formula	space group	system	method	remark	result
Pt2Cu5Ag	I4/mmm	-	PET-OMAD-S (machine-learned potential)	doubtful: the cell and its end members may not have kept one structure	mixing enthalpy with respect to Pm-3m PtCu3 and Pm-3m PtAg3 42.35 meV atom⁻¹
MnAu2Ga	Fm-3m, No. 225	-	r²SCAN	-	enthalpy of formation -0.23 eV/atom
CdZn3S4	P-4m2	on the lattice of CdZn3Se4	r²SCAN	-	mean nearest-neighbour distance 2.483 Å; average of the 4 shortest interatomic distances from the S site 2.505 Å
OsGa3	P42/mnm, No. 136	-1.2% biaxial strain in the (001) plane	GGA-PBEsol	-	volume 17.5 Å³ per atom